r²SCAN on r²SCAN+rVV10 geometries predicts that a C atom (in a molecule with no bond to the surface; bonded to 3 H and C; one of 6 alike) of intact adsorbed 2,2,6,6-tetramethyl-3,5-heptanedione (enol) on silanol-terminated SiO2 (α-cristobalite, (101) face) with 4.9 single ≡Si–OH sites per nm² (adsorbed at an areal density of 0.61/nm²) has a Bader atomic charge q(C) in the electronic ground state of -0.05 e, a net Bader charge of the core-ionized carbon atom, core-hole charge included of -1.11 e, a gain in QTAIM electron population of the adsorbate due to the core hole (exaggerates the charge transfer) of 0.05 and a range (max − min) of C 1s shifts over like atoms in the initial-state approximation of 0.41 eV.